DFT results

formula	space group	case	functional	remark	principal ¹⁴N hyperfine value (smallest in size) [MHz]	principal ¹⁴N hyperfine value (middle in size) [MHz]	principal ¹⁴N hyperfine value (largest in size) [MHz]	core-polarization part of the isotropic ¹⁴N hyperfine coupling [MHz]
BN	F$\bar{4}$3m, No. 216	vacancy–silicon complex (V$_{\mathrm{N}}$–Si$_{\mathrm{B}}$), charge -1, spin 1/2, about C1 symmetry, nucleus: N with 4 B at 1.55 to 1.58 Å, 1.55 Å from the atom with the most spin	HSE06 hybrid DFT	-	8.61	8.64	15.4	-1.53
wurtzite GaN	P6$_{3}$mc, No. 186	fluorine–scandium complex (F$_{\mathrm{i}}$–Sc$_{\mathrm{Ga}}$), charge 0, spin 1/2, about Cs symmetry, nucleus: N with 3 Ga at 1.89 to 1.95 Å and 1 F at 2.17 Å, with the most spin	HSE06 hybrid DFT	this charge is never the stable one	-6.04	-6.17	111	-39.9